DFT results

MgAuZn (P-62m) / r2SCAN meta-GGA / bulk modulus K: 90 GPa
monoclinic Sr₆Ag₃N (P2₁/c, no. 14) / r2SCAN meta-GGA / enthalpy of formation: -0.31 eV per atom
Ru3Rh2Pt (C2/m) / HSE06 hybrid DFT / theoretical band gap: 0.00 eV
Hf4ZnPN2 (P-6m2) / r2SCAN meta-GGA / mean Bader effective charge QB of Hf: 1.70 e / mean Bader effective charge QB of Zn: -1.14 e / mean Bader effective charge QB of P: -1.64 e / mean Bader effective charge QB of N: -2.01 e
tetragonal Ba₅Bi₂OTe (P4/mmm, no. 123) / r2SCAN+rVV10 / m*_DOS (electrons): 0.32 m0 / effective density of states at the conduction band edge at 300 K: 4.6e+18 cm⁻³ / splitting between the lowest and second-lowest conduction bands: 0.23 eV / mh: 0.30 m0 / hole density-of-states effective mass: 0.78 m0 / 300 K effective density of valence-band states NV: 1.7e+19 cm⁻³
orthorhombic TaZn (Cmme, no. 67) / r2SCAN meta-GGA / reflectivity at 450 nm: 48 % / reflectivity at 550 nm: 55 % / reflectivity at 633 nm: 56 % / reflectivity at 650 nm: 56 %
FeAlSb6 (C2/m), 121Sb Mössbauer spectrum / r2SCAN+rVV10 / mean isomer shift δ with respect to InSb: -0.99 mm/s
orthorhombic Ba₂CrS₄ (Pnma, no. 62) / r2SCAN+rVV10 / enthalpy of formation: -1.78 eV per atom
Ca4SnS5 (I4/mmm), 119Sn Mössbauer spectrum / r2SCAN meta-GGA / tin isomer shift referenced to SnO₂ or CaSnO₃: 3.91 mm/s / quadrupole splitting (QS) at the Sn site: -0.50 mm/s / electric field gradient Vzz at Sn: 5.98 ×10²¹ V/m² / EFG asymmetry (Sn): 0.00
Ti3CO (C2/c) / r2SCAN meta-GGA / CIE 1976 lightness: 79 / CIE 1976 a* coordinate: 0.00 / b* (CIELAB color): 4 / C* value in CIELAB color space: 4
triclinic C₄H₈N₂O₂S (P-1, no. 2) / r2SCAN+rVV10 / mean C Bader volume: 9.3 Å^3 / mean H Bader volume: 5.4 Å^3 / mean O Bader volume: 15.2 Å^3 / mean N Bader volume: 9.8 Å^3 / mean S Bader volume: 24.9 Å^3
cubic Ru₄InSb₁₂ (Im-3, no. 204) / r2SCAN meta-GGA / electric field gradient Vzz at Ru: 5.24 ×10²¹ V/m² / EFG asymmetry (Ru): 0.00 / abs(CQ) for Ru: 58.2 MHz / highest nuclear quadrupole resonance frequency of ruthenium: 17.5 MHz / electric field gradient Vzz at In: 0.00 ×10²¹ V/m² / electric field gradient Vzz at Sb: -20.2 ×10²¹ V/m²
Ba5Mg4Au4 (I4/m) / r2SCAN meta-GGA / plasma frequency: 2.94 eV / RMS Fermi velocity: 3.75 ×10⁵ m/s / product of resistivity and mean free path: 22.8 ×10⁻¹⁶ Ω m² / lowest Drude plasma frequency: 2.57 eV / maximum plasma frequency: 3.55 eV / product of resistivity and electron mean free path along the most favourable axis: 16.7 ×10⁻¹⁶ Ω m²
monoclinic Ag₇Al₃ (C2/m, no. 12) / r2SCAN meta-GGA / Ag–Al nearest-neighbor distance: 2.76 Å
orthorhombic Ca₂HgSb (Amm2, no. 38) / r2SCAN+rVV10 / mean Ca Bader volume: 15.4 Å^3 / mean Hg Bader volume: 39.7 Å^3 / mean Sb Bader volume: 44.7 Å^3
orthorhombic Sr₂GaAsSe₅ (Cmc2₁, no. 36) / r2SCAN+rVV10 / E(VB) − E(VB−1): 0.49 eV